AgHgBi2As2 [Pm]; DFT-HSE06; density of states N(E) averaged over approximately EF ± 0.2 eV: 0.351 states/eV per atom